Simulation summary

YSi4B18C (C2/m); r2SCAN; C 2p orbital occupancy per atom: 3.2; occupied C 2p band centre relative to the VBM: -3.29 eV
MoV6Ge (Cmmm); r2SCAN; C11: 298 GPa; C12: 160 GPa; C13: 157 GPa; C22: 290 GPa; C23: 156 GPa; C33: 287 GPa